Simulation summary

## F on O's site in amorphous InGaZnO4 (cooled at 270 K/ps), at an O site originally bonded to Ga at 1.82 Å, In at 2.14 Å, In at 2.32 Å, Fermi level at the conduction band minimum, against ½F2 and ½O2
HSE06 results
remark: a learned potential made the glass; not checked against measurements; one site in one model
formation energy (charge +1): -0.96 eV
formation energy (charge -1): 0.51 eV